First-principles data

DFT (r2SCAN) predicts that Na diffusion by exchange with a vacancy in vanadium(III) nitride (P-6m2) (on V's site, paired with a vacancy of V) (remark: a structure wasn't relaxed in its final electronic state) has a Q_Bader(Na), lowest-energy state of 0.80 e, a magnetic moment of the sodium atom in the minimum-energy configuration of 0 μB, a ground-state relaxation volume of 2.3 Å³, a shortest Na-N distance in the lowest-energy state of 2.12 Å and a shortest Na-V distance in the lowest-energy state of 2.61 Å.